Within DD-PBE0, interstitial H in amorphous In-Ga-Zn oxide (In:Ga:Zn = 4:1:1) (mean over sites, Fermi level at the conduction band minimum, against ½H2) (remark: a learned potential made the glass; not checked against measurements) is found to have an energy of formation for charge state +1 of -0.63 eV and a DFE in charge state -1 (hydride only in charge state -1) of 0.97 eV.
Within HSE06 (relaxed in HSE06), Cl on O's site in amorphous In-Ga-Zn oxide (In:Ga:Zn = 1:4:1) (at an O site originally bonded to Ga at 1.90 Å, Ga at 1.90 Å, Ga at 1.92 Å, Fermi level at the conduction band minimum, against ½Cl2 and ½O2) (remark: a learned potential made the glass; not checked against measurements; one site in one model; may include the glass's own relaxation; includes a lasting rearrangement of the glass) is found to have an energy of formation for charge state +1 of 2.74 eV and an energy of formation for charge state -1 of 3.14 eV.
Within RPBE//rev-vdW-DF2, MoBr adsorbed on Mo(110) precovered with 23.2 B per nm² (1.12 nm² cell) (remark: the same calculation in rev-vdW-DF2 missed its lab check on clean surfaces) is found to have a formation energy relative to Mo(s), HBr(g) and H$_{2}$(g) of -3.07 eV.
Within HISS, interstitial oxygen in amorphous gallium zinc oxide (Ga:Zn = 5:1) (at a site where it rests at charge 0 as a peroxide ion, with O bonded to Ga at 1.93 Å, Ga at 1.95 Å, and O bonded to Ga at 2.02 Å, Ga at 2.04 Å, Fermi level at the conduction band minimum, against ½O2) (remark: a learned potential made the glass; not checked against measurements, and a related check on crystals missed; one site in one model; includes a lasting rearrangement of the glass) is found to have an energy of formation for charge state 0 of 0.85 eV and an energy of formation for charge state -2 of -3.65 eV.
Within HSE06 (relaxed in HSE06), F on O's site in amorphous In-Ga oxide (In:Ga = 1:5) (at an O site originally bonded to Ga at 1.85 Å, Ga at 1.87 Å, Ga at 1.95 Å, Fermi level at the conduction band minimum, against ½F2 and ½O2) (remark: a learned potential made the glass; not checked against measurements; one site in one model; may include the glass's own relaxation) is found to have an energy of formation for charge state +1 of -0.22 eV.
Within RPBE//rev-vdW-DF2, a MoF surface species on tetragonal MoSi$_{2}$(110) with Mo and Si in the outermost layer (remark: the same calculation in rev-vdW-DF2 missed its lab check) is found to have a formation energy relative to Mo(s), HF(g) and H$_{2}$(g) of 0.04 eV.
Within HSE06 hybrid DFT, a near-interface Si vacancy in a pseudomorphic Si$_{0.5}$Ge$_{0.5}$/Si(001) heterostructure (0.7 Å into the Si from interface 1, at a site bonded to 1 Ge + 3 Si, Fermi level at the VBM of Si0.5Ge0.5, against Si) (remark: one site in one model; a nearby site is lower; a lower state of another sort isn't counted; not checked against measurements) is found to have a formation energy for a defect charge of 0 of 3.84 eV.
Within RPBE//rev-vdW-DF2, CH2C(O)CHO adsorbed on Cu(111) (remark: the same calculation in rev-vdW-DF2 missed its lab check) is found to have a formation energy E$_{f}$ with respect to gaseous CH$_{4}$, H$_{2}$O and H$_{2}$ of 6.02 eV.